Calculated properties

Crystal & Symmetry & Method & Remark & E_form [eV per atom] \\
\hline
Ba5CaSi2O2 & Imm2 & PBEsol+D3(BJ) & doubtful: it includes the strain energy of another functional's geometry & -1.5 \\